Calculated properties

* K<sub>3</sub>ScH<sub>2</sub>F<sub>4</sub> (C2/m): GGA-PBEsol formation energy -2.31 eV/atom
* BiGaTeO6 (P312), Al substituting for Ga, 1 in 6: GGA-PBEsol substitution energy -2.93 eV